First-principles data

rhombohedral Lu3Pd4 (space group R-3), neutral Lu monovacancy, periodic cell with 28 atoms by r²SCAN → mean radial shift ⟨Δr⟩ of the defect's first neighbours (negative if inward) -0.150 Å, maximum host-atom displacement Δr_max 0.550 Å
orthorhombic Sr2Pt4Ga3Bi (space group C222), neutral Sr monovacancy, periodic cell with 30 atoms by r²SCAN → mean radial shift ⟨Δr⟩ of the defect's first neighbours (negative if inward) -0.020 Å, maximum host-atom displacement Δr_max 0.179 Å
rhombohedral Mn2Cr3AlSe8 (space group R-3m), neutral Mn antisite on the Cr site, periodic cell with 28 atoms by r²SCAN → mean radial shift ⟨Δr⟩ of the defect's first neighbours (negative if inward) 0.042 Å, maximum host-atom displacement Δr_max 0.069 Å
tetragonal Ba7BiSb2O2 (space group I4/mmm), neutral O monovacancy, periodic cell with 24 atoms by r²SCAN → mean radial shift ⟨Δr⟩ of the defect's first neighbours (negative if inward) 0.090 Å, maximum host-atom displacement Δr_max 0.203 Å
K3BiAs6Se12 (space group P-3), neutral Se-on-As antisite, 44-atom cell by r²SCAN → mean radial shift ⟨Δr⟩ of the defect's first neighbours (negative if inward) 0.294 Å, maximum host-atom displacement Δr_max 0.605 Å
monoclinic Mg3Ga2SnO8 (space group Cm), neutral Ga monovacancy (site 2 of 2), periodic cell with 28 atoms by HSE06 → mean radial shift ⟨Δr⟩ of the defect's first neighbours (negative if inward) 0.136 Å, maximum host-atom displacement Δr_max 0.412 Å
rhombohedral Ga5Al2Sb7 (space group R3m), neutral Ga monovacancy (site 4 of 5), periodic cell with 42 atoms by r²SCAN → mean radial shift ⟨Δr⟩ of the defect's first neighbours (negative if inward) -0.231 Å, maximum host-atom displacement Δr_max 0.248 Å
monoclinic NaMgSO4F (space group C2/c), neutral Mg antisite on the S site, periodic cell with 32 atoms by r²SCAN → mean radial shift ⟨Δr⟩ of the defect's first neighbours (negative if inward) 0.024 Å, maximum host-atom displacement Δr_max 0.833 Å
rhombohedral AgCuNiSn (space group R-3m), neutral Ni monovacancy, periodic cell with 32 atoms by r²SCAN → mean radial shift ⟨Δr⟩ of the defect's first neighbours (negative if inward) -0.054 Å, maximum host-atom displacement Δr_max 0.136 Å
monoclinic ordered CdS0.4Se0.6 (space group Cm), neutral Se monovacancy (site 2 of 3), periodic cell with 30 atoms by HSE06 → mean radial shift ⟨Δr⟩ of the defect's first neighbours (negative if inward) -0.324 Å, maximum host-atom displacement Δr_max 0.636 Å
triclinic In6P2As3Sb (space group P1), neutral P monovacancy (site 2 of 2), periodic cell with 24 atoms by r²SCAN → mean radial shift ⟨Δr⟩ of the defect's first neighbours (negative if inward) -0.081 Å, maximum host-atom displacement Δr_max 0.593 Å
tetragonal Mg3Ag7Ga2 (space group I4/mmm), neutral Mg monovacancy (12-fold site), periodic cell with 24 atoms by r²SCAN → mean radial shift ⟨Δr⟩ of the defect's first neighbours (negative if inward) -0.052 Å, maximum host-atom displacement Δr_max 0.089 Å
tetragonal ordered InP0.25As0.25Sb0.5 (space group I-42m), neutral Sb monovacancy, periodic cell with 32 atoms by r²SCAN → mean radial shift ⟨Δr⟩ of the defect's first neighbours (negative if inward) -0.310 Å, maximum host-atom displacement Δr_max 0.310 Å
RhPt3Sb8 (space group R-3), neutral Sb vacancy (next to 3 Pt and 1 Sb), 24-atom cell by r²SCAN → mean radial shift ⟨Δr⟩ of the defect's first neighbours (negative if inward) 0.074 Å, maximum host-atom displacement Δr_max 0.098 Å
CdZn3Se2Te2 (space group Amm2), neutral Zn vacancy (site 2 of 2), 32-atom cell by r²SCAN → mean radial shift ⟨Δr⟩ of the defect's first neighbours (negative if inward) -0.094 Å, maximum host-atom displacement Δr_max 0.401 Å
tetragonal FeCoHfSi2 (space group I-4m2), neutral Si antisite on the Co site, periodic cell with 25 atoms by r²SCAN → mean radial shift ⟨Δr⟩ of the defect's first neighbours (negative if inward) 0.128 Å, maximum host-atom displacement Δr_max 0.134 Å
MgLaPd2Ga (space group I-4m2), neutral Ga vacancy, 25-atom cell by r²SCAN → mean radial shift ⟨Δr⟩ of the defect's first neighbours (negative if inward) -0.021 Å, maximum host-atom displacement Δr_max 0.280 Å
AuRhO2 (space group P63/mmc), neutral Au-on-Rh antisite, 32-atom cell by r²SCAN → mean radial shift ⟨Δr⟩ of the defect's first neighbours (negative if inward) 0.128 Å, maximum host-atom displacement Δr_max 0.129 Å
RuBr3 (space group P63/mcm), neutral Br vacancy, 24-atom cell by r2SCAN+rVV10 → mean radial shift ⟨Δr⟩ of the defect's first neighbours (negative if inward) 0.092 Å, maximum host-atom displacement Δr_max 0.172 Å
monoclinic AgInSeO5 (space group C2/c), neutral Se monovacancy, periodic cell with 32 atoms by r²SCAN → mean radial shift ⟨Δr⟩ of the defect's first neighbours (negative if inward) 0.314 Å, maximum host-atom displacement Δr_max 1.464 Å
monoclinic In3Ga2AlSb6 (space group P2), neutral In monovacancy (site 1 of 2), periodic cell with 24 atoms by r²SCAN → mean radial shift ⟨Δr⟩ of the defect's first neighbours (negative if inward) -0.262 Å, maximum host-atom displacement Δr_max 0.376 Å
Ir2CoAl4 (space group R-3m), neutral Al vacancy (11-fold site), 28-atom cell by r²SCAN → mean radial shift ⟨Δr⟩ of the defect's first neighbours (negative if inward) -0.009 Å, maximum host-atom displacement Δr_max 0.094 Å
monoclinic Mg7YZn5 (space group Cm), neutral Zn monovacancy (12-fold site), periodic cell with 26 atoms by r²SCAN → mean radial shift ⟨Δr⟩ of the defect's first neighbours (negative if inward) -0.001 Å, maximum host-atom displacement Δr_max 0.160 Å
monoclinic Cd2Zn4S3Se3 (space group Pm), neutral Cd monovacancy (site 2 of 2), periodic cell with 24 atoms by r²SCAN → mean radial shift ⟨Δr⟩ of the defect's first neighbours (negative if inward) -0.141 Å, maximum host-atom displacement Δr_max 0.234 Å